Task: estimate the r2SCAN on r2SCAN+rVV10 geometries result for an F atom (bonded to Xe, and to Hf of the surface) of intact adsorbed XeF2 on hydroxylated m-HfO$_{2}$($\bar{1}$11) with terminal and bridging OH coverages of 2.3 and 2.3 nm⁻² (0.76 nm⁻² coverage) (remark: at best metastable, as a reacted form is lower; less sure, as electrons probably drifted into a level that the hole pulls down).
Answer: Bader atomic charge q(F) in the core-hole final state, hole charge counted -0.02 e and number of electrons gained by the adsorbate on core-hole formation from Bader analysis, which overestimates the charge transfer 0.27

Q: What does r2SCAN meta-GGA give for Hf on Si's site next to interstitial F in α-quartz SiO2 (P3221) (charge -1, atom: F with 1 Hf at 2.00 Å and 3 O at 2.48 to 2.56 Å, part of the defect)?
A: The QTAIM atomic charge of F in the ground state is -0.77 e.

Task: estimate the r2SCAN on r2SCAN+rVV10 geometries result for an F atom (bonded to C, and to Al of the surface; one of 2 alike) of intact adsorbed hexafluoroacetylacetone (enol) on clean α-Al$_{2}$O$_{3}$(0001) (0.73 nm⁻² coverage) (remark: at best metastable, as a reacted form is lower; a bond of the surface opens).
Answer: atoms-in-molecules (AIM) charge on F in the ground state -0.69 e, Bader atomic charge q(F) in the core-hole final state, hole charge counted 0.02 e, number of electrons gained by the adsorbate on core-hole formation from Bader analysis, which overestimates the charge transfer 0.14 and initial-state F 1s CLS range over like atoms (max − min) 0.18 eV

Q: What does r2SCAN meta-GGA give for interstitial F next to interstitial O in 4H-SiC (P63mc) (4H polytype, charge +1, on the C site with 4 Si at 1.88 to 1.90 Å, atom: F with 1 C at 1.46 Å and 1 Si at 1.92 Å, part of the defect)?
A: The QTAIM atomic charge of F in the ground state is -0.79 e.